Relaxed structures from a DFT study of interstitial C near the interface of amorphous Al2O3 on amorphous InGaZn4O7

They can include metastable forms and reference structures, such as a clean host or a free molecule. Learned potentials proposed many of the starting structures, and made any amorphous part.

A periodic cell (Al52CGa11In11O155Zn44, charge +3, net moment 1 μB), relaxed in r2SCAN:
274
Lattice="11 0 0 0 11 0 0 0 25.5228" pbc="T T T"
O 2.148 0.319 0
Zn 0.514 1.323 0.083
O 5.593 3.985 0.117
O 8.445 7.683 0.159
Al 10.692 4.602 0.291
Zn 5.11 8.558 0.318
Ga 6.614 0.51 0.434
Zn 2.233 7.008 0.421
In 7.372 5.69 0.485
O 6.971 9.738 0.496
O 3.286 8.899 0.733
Zn 8.623 2.296 1.312
O 3.106 5.614 1.414
O 6.084 7.149 1.496
O 3.949 1.91 1.637
O 10.42 1.57 1.802
O 7.739 3.989 1.968
O 10.984 4.51 2.045
In 7.774 8.563 1.996
O 6.852 1.325 2.072
In 5.693 3.134 2.18
O 1.224 7.606 2.162
Zn 4.527 6.429 2.458
Zn 1.471 5.669 2.586
O 8.79 6.582 2.605
Zn 2.627 8.991 2.571
Zn 10.852 0.006 2.843
O 9.592 9.427 2.834
Zn 0.291 2.882 3.049
Ga 3.058 1.145 3.079
O 1.856 10.715 3.126
O 4.897 4.702 3.421
Zn 10.949 8.186 3.424
C 9.401 5.945 3.455
O 6.986 9.588 3.607
O 3.919 7.912 3.656
O 2.068 2.57 3.759
Zn 6.531 0.738 3.96
In 8.414 3.942 4.001
O 4.569 1.118 4.119
O 10.331 6.263 4.215
O 6.806 2.749 4.393
O 1.993 5.516 4.514
Zn 5.456 8.782 4.513
Ga 8.702 9.916 4.558
O 10.309 0.067 4.797
O 10.241 3.255 4.792
In 3.305 3.865 4.779
Zn 5.788 5.584 4.942
O 0.942 8.388 5.049
Zn 2.655 7.379 5.101
O 8.989 8.303 5.437
Zn 1.018 10.328 5.385
O 7.784 0.237 5.501
O 7.725 5.228 5.556
In 0.407 4.739 5.725
O 6.136 7.307 5.698
Zn 4.262 0.441 5.86
Zn 9.447 1.383 6.083
O 4.718 4.435 6.148
O 5.136 9.755 6.123
Ga 7.867 7.007 6.215
O 2.442 0.196 6.306
In 6.475 3.136 6.434
O 1.898 3.568 6.664
In 10.635 8.011 6.77
O 3.223 7.772 6.902
Zn 6.662 10.73 7.013
O 5.453 1.387 7.13
Zn 1.58 1.643 7.121
O 8.249 2.388 7.279
O 0.433 6.121 7.298
Zn 5.21 8.241 7.416
O 0.649 9.6 7.49
O 10.752 1.508 7.626
Zn 2.65 9.566 7.608
O 8.823 7.185 7.808
Zn 4.668 5.071 8.027
Zn 2.281 6.741 8.209
O 6.182 3.941 8.393
O 6.673 9.489 8.471
Zn 9.749 2.899 8.605
Ga 1.981 3.821 8.563
O 5.576 6.705 8.571
Zn 4.265 1.176 8.673
Zn 0.038 10.924 8.754
O 2.582 2.115 8.923
Zn 7.061 2.279 8.94
O 3.842 10.281 8.95
Zn 10.166 5.759 8.968
O 3.075 5.159 9.115
Zn 7.149 5.509 9.179
O 0.37 4.049 9.375
O 8.764 4.488 9.359
In 8.283 8.578 9.474
O 2.189 7.842 9.729
O 9.527 10.208 9.734
O 5.729 1.331 10.022
O 8.63 2.053 10.154
O 10.352 7.188 10.246
Zn 5.651 10.214 10.155
O 1.166 0.002 10.333
Zn 5.442 7.251 10.43
O 7.458 7.002 10.542
In 2.817 9.606 10.755
Ga 8.569 0.383 10.899
Ga 1.013 7.301 11.023
In 2.167 1.708 11.057
Ga 8.45 3.681 11.183
O 7.285 10.143 11.243
O 6.614 3.943 11.314
Zn 3.429 5.107 11.316
O 4.719 8.814 11.269
Ga 5.422 2.504 11.414
Zn 0.416 4.413 11.373
O 3.714 3.199 11.466
Zn 10.793 10.038 11.517
O 3.543 0.316 11.799
Zn 8.97 6.914 11.827
O 9.628 4.955 11.857
O 1.677 5.812 11.988
O 4.913 6.125 11.98
O 0.691 2.678 12.139
O 1.193 8.812 12.053
O 9.713 0.412 12.312
O 9.427 8.643 12.641
Zn 6.469 5.322 12.788
O 8.443 2.666 12.888
Zn 4.744 7.829 13.031
O 5.673 1.615 13.104
Zn 7.777 9.564 13.055
Ga 10.179 2.017 13.188
Al 4.158 0.536 13.412
O 8.01 6.226 13.621
Zn 0.015 8.573 13.728
Zn 9.67 5.269 13.835
O 2.996 7.541 13.859
Al 1.991 6.09 14.038
Ga 7.105 2.434 14.124
Zn 4.311 3.292 14.077
O 6.358 8.32 14.093
O 3.216 1.688 14.235
Zn 1.582 2.695 14.162
O 2.703 4.441 14.185
O 0.205 6.653 14.209
O 6.174 4.08 14.318
O 4.239 9.98 14.311
O 0.269 1.227 14.384
O 10.495 3.684 14.395
O 7.208 10.654 14.569
O 1.246 9.621 14.836
Al 2.866 8.925 14.931
Al 7.581 7.316 14.981
Al 5.797 9.768 15.238
Al 0.375 10.998 15.552
O 7.81 1.897 15.741
O 9.083 7.807 15.815
Al 8.137 0.189 15.945
O 9.713 10.413 15.912
O 4.337 5.702 15.967
O 1.805 6.017 15.966
Al 0.157 6.713 16.047
O 4.578 3.256 16.135
Al 10.739 3.756 16.117
Al 2.946 4.45 16.131
Al 5.885 4.781 16.053
O 1.483 3.261 16.242
O 6.831 6.37 16.232
O 5.326 0.162 16.517
O 10.082 5.401 16.557
O 3.207 8.413 16.569
O 6.425 8.911 16.668
Al 9.735 8.97 16.948
O 7.379 4.144 16.968
O 0.872 0.54 17.069
Al 4.824 1.786 17.076
O 0.333 8.194 17.055
O 9.839 2.835 17.243
Al 3.514 6.511 17.374
Al 1.593 2.004 17.523
Al 7.943 2.517 17.52
Al 8.518 5.376 17.512
O 7.741 0.055 17.695
Al 6.426 7.474 17.782
Al 1.929 8.655 17.799
O 3.268 1.543 17.897
O 3.063 4.743 17.904
Al 6.09 10.26 17.939
O 6.148 2.327 18.179
O 5.027 6.559 18.396
O 7.783 6.617 18.56
O 2.428 7.206 18.601
O 9.459 9.438 18.642
O 2.223 10.041 18.801
O 1.075 2.954 18.918
O 5.968 8.836 19.036
O 8.75 1.92 19.115
Al 10.171 3.079 19.092
O 9.164 4.586 19.065
Al 8.937 0.155 19.214
Al 3.323 0.355 19.203
O 5.079 0.138 19.276
Al 2.491 4.197 19.451
Al 5.736 3.099 19.69
O 6.445 4.692 20.038
O 1.121 5.316 20.042
Al 5.176 5.927 20.033
Al 9.998 8.503 20.022
O 3.93 3.11 20.061
Al 8.181 5.628 20.122
O 0.722 8.423 20.106
O 10.668 0.265 20.224
Al 2.006 6.978 20.298
Al 1.181 10.159 20.358
O 9.357 6.988 20.453
Al 5.01 8.658 20.515
O 7.743 10.789 20.528
O 3.555 5.585 20.606
O 2.442 0.451 20.742
Al 6.09 0.339 20.789
O 10.498 3.047 20.945
O 3.291 8.353 20.951
O 5.889 2.055 21.12
O 5.834 7.171 21.129
Al 0.549 4.381 21.386
Al 10.733 1.434 21.631
O 9.538 9.19 21.626
O 5.285 9.994 21.621
Al 4.227 2.613 21.786
O 2.16 3.767 22.011
O 8.37 5.547 22.002
O 1.812 6.668 22.117
Al 9.033 7.285 22.164
Al 8.376 10.464 22.192
O 0.964 10.071 22.295
Al 2.341 0.319 22.525
O 9.235 1.092 22.499
Al 3.267 5.339 22.455
Al 2.962 8.078 22.719
O 3.94 1.152 22.753
O 4.676 4.063 22.761
O 1.055 1.603 22.92
O 10.792 4.846 22.945
O 7.618 7.937 22.939
O 6.829 0.299 22.998
Al 5.945 7.226 22.98
O 4.191 6.825 23.115
O 7.562 3.37 23.346
Al 8.977 4.565 23.289
O 10.421 7.515 23.313
Al 10.608 9.363 23.264
Al 5.044 10.586 23.335
Al 7.894 1.648 23.492
O 3.243 9.857 23.46
Al 0.854 6.357 23.64
Al 1.632 3.263 23.727
Al 6.031 4.199 23.869
O 8.945 9.916 23.876
O 5.738 8.843 24.045
O 2.262 5.095 24.062
O 6.492 5.873 24.078
O 1.96 7.86 24.239
Al 7.637 8.881 24.47
O 3.011 2.761 24.735
O 5.02 0.428 25.044
O 0.35 3.159 25.038
O 0.289 9.571 25.002
Al 2.127 9.578 24.973
O 9.062 4.763 25.086
O 8.004 1.474 25.225
O 0.343 6.193 25.427
Al 3.582 1.349 25.513
Zn 3.574 4.432 25.484
Zn 10.375 7.895 25.507

A periodic cell (Al52CGa11In11O155Zn44, charge +3, net moment 1 μB), relaxed in r2SCAN:
274
Lattice="11 0 0 0 11 0 0 0 25.5228" pbc="T T T"
O 2.144 0.312 0.009
Al 3.591 1.336 0.006
Zn 0.523 1.342 0.1
O 5.605 3.974 0.132
O 8.445 7.626 0.215
Al 10.663 4.604 0.317
Zn 5.093 8.553 0.3
Zn 2.241 6.981 0.41
Ga 6.622 0.485 0.476
In 7.341 5.658 0.461
O 6.971 9.706 0.526
O 3.279 8.897 0.732
Zn 8.602 2.331 1.356
O 3.058 5.578 1.43
O 6.012 7.116 1.443
O 3.966 1.904 1.648
O 10.408 1.581 1.797
O 7.776 4.092 1.988
In 7.695 8.46 2.039
O 6.846 1.352 2.095
O 10.877 4.543 2.084
O 1.266 7.601 2.147
In 5.723 3.169 2.24
Zn 4.479 6.426 2.445
Zn 1.404 5.645 2.591
Zn 2.645 9.011 2.567
O 9.557 9.483 2.748
Zn 10.871 0.017 2.812
Ga 3.043 1.202 3.091
Zn 0.201 2.901 3.073
O 1.881 10.73 3.144
O 8.342 6.756 3.3
Zn 10.901 8.15 3.261
O 4.851 4.722 3.432
O 6.944 9.639 3.582
O 1.996 2.596 3.735
O 3.907 7.916 3.666
Zn 6.545 0.893 4.018
In 8.473 4.321 3.981
O 4.535 1.388 4.193
C 9.304 7.058 4.151
O 6.937 2.871 4.352
Ga 8.67 9.973 4.425
O 1.932 5.506 4.517
Zn 5.439 8.823 4.509
O 9.888 6.012 4.726
O 10.283 0.039 4.763
O 10.149 3.257 4.801
In 3.276 3.833 4.778
Zn 5.675 5.642 4.951
O 0.843 8.342 4.974
Zn 2.599 7.367 5.069
O 8.926 8.049 5.157
Zn 0.99 10.291 5.352
O 7.79 0.219 5.492
In 0.369 4.717 5.745
O 7.533 5.166 5.735
O 6.072 7.357 5.721
Zn 4.246 0.51 5.859
Zn 9.44 1.464 5.996
O 5.099 9.815 6.103
O 4.667 4.438 6.154
O 2.416 0.19 6.262
In 6.516 3.216 6.397
Ga 7.703 6.903 6.385
O 1.877 3.555 6.666
In 10.665 7.922 6.738
O 3.17 7.79 6.873
Zn 6.647 10.758 7.004
O 5.478 1.43 7.124
Zn 1.565 1.631 7.108
O 8.231 2.36 7.28
O 0.452 6.08 7.376
Zn 5.143 8.303 7.423
O 0.604 9.578 7.425
O 10.735 1.501 7.588
Zn 2.613 9.589 7.571
O 8.832 7.378 7.736
Zn 4.667 5.078 8.015
Zn 2.291 6.737 8.209
O 6.156 3.925 8.416
O 5.591 6.724 8.53
O 6.641 9.516 8.466
Zn 4.269 1.172 8.646
Zn 9.729 2.873 8.586
Ga 1.986 3.814 8.558
Zn 0.01 10.909 8.705
O 2.588 2.104 8.902
Zn 7.031 2.226 8.886
O 3.826 10.273 8.911
Zn 10.233 5.707 9.04
O 3.079 5.154 9.117
O 8.782 4.49 9.334
Zn 7.093 5.417 9.3
O 0.39 3.993 9.414
In 8.247 8.609 9.487
O 2.201 7.829 9.736
O 9.525 10.212 9.729
O 5.714 1.318 10.022
O 8.605 2.048 10.141
Zn 5.644 10.234 10.165
O 10.363 7.18 10.254
O 1.158 10.996 10.285
Zn 5.434 7.262 10.396
O 7.459 6.99 10.523
In 2.813 9.609 10.728
Ga 8.573 0.386 10.899
In 2.157 1.703 11.026
Ga 1.024 7.298 11.032
Ga 8.463 3.659 11.179
O 4.72 8.821 11.249
O 7.297 10.128 11.231
O 6.625 3.963 11.29
Zn 3.432 5.109 11.299
Ga 5.423 2.518 11.396
O 3.712 3.198 11.449
Zn 0.435 4.395 11.407
Zn 10.798 10.038 11.492
O 3.526 0.312 11.787
O 9.633 4.94 11.849
Zn 8.975 6.91 11.817
O 1.685 5.808 11.996
O 4.92 6.133 11.954
O 1.198 8.821 12.046
O 0.705 2.656 12.157
O 9.725 0.411 12.303
O 9.428 8.64 12.631
Zn 6.465 5.327 12.787
O 8.436 2.65 12.88
Zn 4.742 7.834 13.015
O 5.671 1.618 13.083
Zn 7.781 9.557 13.057
Ga 10.177 2.01 13.197
Al 4.155 0.531 13.397
O 8.011 6.228 13.612
Zn 0.016 8.575 13.718
Zn 9.67 5.27 13.831
O 3 7.536 13.855
Al 1.994 6.085 14.039
Ga 7.099 2.425 14.121
Zn 4.31 3.286 14.078
O 6.359 8.319 14.084
O 3.223 1.677 14.237
Zn 1.587 2.675 14.164
O 2.701 4.432 14.185
O 0.204 6.652 14.202
O 6.172 4.077 14.31
O 4.24 9.976 14.3
O 0.257 1.223 14.402
O 10.483 3.678 14.39
O 7.207 10.654 14.563
O 1.244 9.616 14.834
Al 2.866 8.921 14.928
Al 7.578 7.312 14.978
Al 5.795 9.766 15.235
Al 0.369 10.986 15.56
O 7.804 1.891 15.74
O 9.082 7.797 15.816
Al 8.132 0.183 15.948
O 9.706 10.402 15.916
O 4.33 5.695 15.967
O 1.8 6.012 15.96
Al 0.152 6.711 16.043
O 4.58 3.25 16.134
Al 10.736 3.746 16.113
Al 2.941 4.445 16.13
Al 5.882 4.777 16.052
O 1.48 3.251 16.238
O 6.816 6.367 16.221
O 5.326 0.156 16.515
O 10.084 5.393 16.552
O 3.203 8.411 16.569
O 6.428 8.907 16.663
O 7.38 4.141 16.965
Al 9.728 8.96 16.956
O 0.869 0.528 17.075
Al 4.823 1.779 17.078
O 0.33 8.19 17.055
O 9.834 2.829 17.243
Al 3.512 6.504 17.377
Al 1.591 1.994 17.523
Al 7.939 2.511 17.522
Al 8.528 5.361 17.517
O 7.737 0.051 17.698
Al 6.426 7.465 17.777
Al 1.926 8.651 17.802
O 3.266 1.533 17.897
O 3.056 4.738 17.902
Al 6.088 10.253 17.939
O 6.145 2.324 18.18
O 5.027 6.55 18.395
O 7.784 6.606 18.55
O 2.424 7.2 18.602
O 9.455 9.432 18.648
O 2.22 10.035 18.81
O 1.073 2.945 18.917
O 5.967 8.827 19.033
O 8.748 1.914 19.117
Al 10.172 3.068 19.097
O 9.169 4.579 19.069
Al 8.934 0.15 19.223
Al 3.32 0.35 19.209
O 5.077 0.129 19.277
Al 2.49 4.19 19.449
Al 5.73 3.094 19.694
O 6.444 4.687 20.037
O 1.123 5.303 20.049
Al 5.178 5.925 20.036
Al 9.992 8.504 20.036
O 3.924 3.103 20.058
Al 8.18 5.62 20.123
O 0.717 8.415 20.118
O 10.664 0.255 20.235
Al 2.006 6.97 20.303
Al 1.18 10.152 20.369
O 9.339 6.992 20.456
Al 5.013 8.656 20.519
O 7.744 10.787 20.541
O 3.558 5.58 20.608
Al 6.088 0.336 20.791
O 2.44 0.446 20.752
O 10.501 3.029 20.949
O 3.292 8.348 20.953
O 5.877 2.049 21.12
O 5.842 7.169 21.131
Al 0.557 4.361 21.391
Al 10.732 1.42 21.649
O 9.53 9.183 21.643
O 5.288 9.991 21.626
Al 4.212 2.605 21.788
O 2.17 3.752 22.019
O 8.38 5.524 21.997
O 1.813 6.658 22.12
Al 9.033 7.265 22.174
Al 8.369 10.457 22.211
O 0.958 10.07 22.307
Al 2.341 0.315 22.538
O 9.241 1.076 22.529
Al 3.272 5.332 22.46
Al 2.962 8.071 22.723
O 3.942 1.144 22.762
O 4.673 4.05 22.761
O 1.055 1.602 22.937
O 10.801 4.827 22.947
O 6.832 0.293 23.014
Al 5.947 7.214 22.983
O 7.629 7.899 22.978
O 4.193 6.821 23.115
O 7.561 3.346 23.349
Al 8.981 4.538 23.283
O 10.423 7.501 23.319
Al 10.603 9.352 23.275
Al 5.051 10.582 23.345
Al 7.9 1.63 23.53
O 3.241 9.85 23.466
Al 0.855 6.341 23.644
Al 1.637 3.265 23.745
Al 6.026 4.17 23.868
O 8.937 9.893 23.899
O 5.745 8.839 24.041
O 2.272 5.089 24.068
O 6.478 5.845 24.06
O 1.961 7.849 24.242
Al 7.637 8.856 24.503
O 3.018 2.747 24.745
O 0.285 9.55 25.011
Al 2.12 9.57 24.977
O 5.029 0.411 25.064
O 0.367 3.177 25.069
O 9.055 4.747 25.07
O 7.999 1.471 25.265
O 0.339 6.181 25.433
Zn 3.578 4.408 25.511
Zn 10.365 7.879 25.506

A periodic cell (Al52CGa11In11O155Zn44, charge +2), relaxed in r2SCAN:
274
Lattice="11 0 0 0 11 0 0 0 25.5228" pbc="T T T"
Zn 10.41 7.88 0.046
Zn 0.528 1.34 0.129
O 5.527 3.927 0.09
O 8.47 7.688 0.153
Al 10.723 4.582 0.289
Zn 2.253 7.007 0.423
Zn 5.135 8.563 0.35
Ga 6.62 0.496 0.458
In 7.434 5.704 0.515
O 6.983 9.723 0.518
O 3.3 8.905 0.735
Zn 8.604 2.328 1.315
O 3.121 5.617 1.413
O 6.104 7.143 1.513
O 3.93 1.917 1.638
O 10.405 1.577 1.804
O 7.678 4.002 1.901
O 0.066 4.459 2.017
In 7.805 8.53 2.025
O 6.838 1.337 2.078
O 1.208 7.624 2.125
In 5.681 3.155 2.167
Zn 4.534 6.434 2.469
Zn 1.463 5.683 2.58
O 8.981 6.668 2.574
Zn 2.597 8.991 2.57
Zn 10.83 0.005 2.84
O 9.593 9.456 2.843
Ga 3.054 1.163 3.091
Zn 0.249 2.874 3.1
O 1.855 10.729 3.136
O 4.889 4.713 3.443
Zn 10.867 8.078 3.404
C 9.341 5.894 3.505
O 3.915 7.931 3.649
O 6.991 9.596 3.602
O 2.052 2.567 3.786
Zn 6.547 0.788 3.972
In 8.382 4.051 4.01
O 4.574 1.156 4.122
O 10.326 6.254 4.256
O 6.827 2.791 4.399
O 1.998 5.536 4.505
Zn 5.454 8.815 4.5
Ga 8.703 9.931 4.56
O 10.316 0.078 4.806
O 10.207 3.215 4.838
In 3.288 3.877 4.788
Zn 5.754 5.604 4.98
O 0.94 8.415 5.003
Zn 2.643 7.394 5.088
Zn 1.062 10.345 5.291
O 7.787 0.266 5.489
O 8.95 8.321 5.466
In 0.362 4.781 5.678
O 6.132 7.342 5.68
O 7.627 5.183 5.753
Zn 4.269 0.485 5.864
Zn 9.464 1.456 6.037
O 5.123 9.785 6.119
O 4.686 4.44 6.173
O 2.438 0.218 6.288
Ga 7.846 6.995 6.252
In 6.508 3.204 6.449
O 1.854 3.596 6.65
In 10.64 8.031 6.718
O 3.218 7.782 6.895
Zn 6.667 10.757 6.995
O 5.466 1.423 7.133
Zn 1.552 1.665 7.078
O 8.239 2.369 7.307
O 0.433 6.145 7.294
Zn 5.202 8.254 7.392
O 0.669 9.572 7.517
O 10.746 1.514 7.631
Zn 2.656 9.59 7.573
O 8.834 7.2 7.828
Zn 4.654 5.078 8.042
Zn 2.254 6.766 8.2
O 6.155 3.938 8.442
Ga 1.956 3.837 8.536
O 6.671 9.514 8.462
Zn 9.735 2.903 8.601
O 5.577 6.72 8.558
Zn 4.255 1.196 8.652
Zn 0.031 10.921 8.729
O 2.574 2.135 8.906
Zn 7.041 2.253 8.929
Zn 10.159 5.78 8.945
O 3.834 10.298 8.94
O 3.052 5.168 9.116
Zn 7.143 5.512 9.169
O 0.359 4.057 9.378
O 8.761 4.501 9.365
In 8.275 8.587 9.453
O 9.527 10.208 9.74
O 2.236 7.81 9.767
O 5.707 1.329 10.028
Zn 5.65 10.227 10.141
O 8.616 2.057 10.16
O 1.162 0.006 10.318
O 10.371 7.173 10.267
Zn 5.438 7.268 10.415
O 7.456 7.015 10.537
In 2.814 9.616 10.737
Ga 8.571 0.387 10.902
In 2.159 1.717 11.028
Ga 1.029 7.294 11.037
Ga 8.443 3.685 11.176
O 7.277 10.161 11.248
O 6.61 3.941 11.338
Zn 3.426 5.115 11.277
O 4.721 8.831 11.265
Ga 5.414 2.509 11.413
Zn 0.407 4.417 11.363
O 3.708 3.204 11.478
Zn 10.793 10.034 11.496
O 3.517 0.323 11.808
Zn 8.974 6.916 11.813
O 9.621 4.951 11.864
O 1.68 5.802 12.01
O 4.908 6.133 11.965
O 0.697 2.682 12.142
O 1.193 8.819 12.054
O 9.725 0.412 12.309
O 9.419 8.642 12.646
Zn 6.46 5.332 12.786
O 8.446 2.663 12.893
Zn 4.736 7.835 13.016
Zn 7.766 9.559 13.049
O 5.663 1.619 13.11
Ga 10.183 2.018 13.182
Al 4.146 0.537 13.415
O 8.004 6.229 13.623
Zn 0.013 8.579 13.72
Zn 9.665 5.273 13.832
O 2.995 7.537 13.859
Al 1.99 6.082 14.025
Ga 7.104 2.436 14.121
Zn 4.314 3.288 14.074
O 6.348 8.317 14.094
Zn 1.587 2.694 14.151
O 2.71 4.436 14.193
O 0.204 6.659 14.21
O 3.217 1.682 14.264
O 6.176 4.083 14.321
O 4.235 9.98 14.313
O 0.264 1.237 14.393
O 10.503 3.695 14.394
O 7.207 10.645 14.573
O 1.246 9.623 14.836
Al 2.864 8.922 14.929
Al 7.575 7.316 14.981
Al 5.792 9.764 15.241
Al 0.376 0.001 15.553
O 7.807 1.891 15.743
O 9.072 7.81 15.821
Al 8.136 0.183 15.945
O 9.716 10.413 15.916
O 4.34 5.701 15.972
O 1.806 6.01 15.963
Al 0.164 6.71 16.044
O 4.585 3.256 16.139
Al 10.748 3.759 16.114
Al 2.948 4.448 16.13
Al 5.887 4.779 16.053
O 1.488 3.258 16.244
O 6.83 6.368 16.234
O 5.328 0.157 16.523
O 10.088 5.403 16.561
O 3.206 8.41 16.567
O 6.412 8.904 16.672
Al 9.736 8.968 16.949
O 7.385 4.144 16.966
O 0.875 0.539 17.07
Al 4.829 1.782 17.075
O 0.335 8.191 17.052
O 9.842 2.839 17.238
Al 3.52 6.503 17.38
Al 1.602 2.001 17.524
Al 7.949 2.517 17.515
Al 8.525 5.373 17.515
O 7.744 0.038 17.695
Al 6.429 7.468 17.785
Al 1.93 8.65 17.798
O 3.276 1.535 17.899
O 3.065 4.738 17.907
Al 6.092 10.253 17.946
O 6.156 2.321 18.175
O 5.032 6.553 18.402
O 7.788 6.612 18.562
O 2.432 7.202 18.6
O 9.465 9.429 18.645
O 2.226 10.036 18.799
O 1.082 2.948 18.918
O 5.978 8.827 19.043
O 8.758 1.91 19.104
Al 10.178 3.073 19.088
O 9.167 4.58 19.067
Al 8.941 0.146 19.215
Al 3.331 0.344 19.205
O 5.088 0.13 19.286
Al 2.501 4.194 19.46
Al 5.744 3.09 19.688
O 6.453 4.684 20.032
O 1.124 5.315 20.036
Al 5.185 5.919 20.04
Al 10.002 8.495 20.029
O 3.941 3.101 20.06
Al 8.184 5.621 20.128
O 0.727 8.416 20.103
O 10.673 0.259 20.224
Al 2.013 6.974 20.3
Al 1.185 10.15 20.364
O 9.361 6.98 20.458
Al 5.025 8.644 20.525
O 7.751 10.784 20.529
O 3.559 5.577 20.601
O 2.451 0.435 20.741
Al 6.099 0.331 20.81
O 10.5 3.042 20.936
O 3.302 8.344 20.95
O 5.904 2.052 21.117
O 5.847 7.157 21.138
Al 0.549 4.38 21.379
Al 10.735 1.431 21.628
O 9.541 9.183 21.627
O 5.295 9.979 21.63
Al 4.246 2.608 21.788
O 2.163 3.764 21.993
O 8.368 5.538 22.005
O 1.822 6.663 22.115
Al 9.04 7.276 22.172
Al 8.387 10.463 22.196
O 0.971 10.057 22.298
Al 2.351 0.31 22.524
O 9.237 1.095 22.499
Al 3.273 5.329 22.456
O 3.955 1.142 22.742
Al 2.972 8.07 22.722
O 4.689 4.064 22.75
O 1.067 1.595 22.89
O 10.793 4.846 22.93
O 6.833 0.298 22.987
Al 5.957 7.212 23.003
O 7.627 7.926 22.951
O 4.202 6.815 23.113
Al 8.981 4.558 23.295
O 10.431 7.506 23.308
Al 10.617 9.347 23.28
Al 5.055 10.571 23.347
O 7.563 3.365 23.36
Al 7.898 1.643 23.505
O 3.251 9.851 23.46
Al 0.859 6.351 23.639
Al 1.633 3.244 23.708
Al 6.025 4.192 23.894
O 8.952 9.915 23.875
O 2.265 5.079 24.049
O 6.501 5.863 24.114
O 5.748 8.836 24.058
O 1.975 7.852 24.238
Al 7.654 8.874 24.486
O 3 2.739 24.718
O 0.342 3.14 25
O 0.299 9.55 25.009
Al 2.136 9.571 24.979
O 5.027 0.419 25.051
O 9.094 4.757 25.081
O 8.007 1.454 25.234
O 0.361 6.178 25.419
O 2.148 0.314 25.52
Al 3.587 1.345 25.516
Zn 3.556 4.414 25.488
